DFT results

Within RPBE against the same structure, CsCl-type CaPd in Pm-3m (compare: structure) is found to have a RPBE energy above the lower-energy polymorph in the attempt's report of 10 meV atom⁻¹.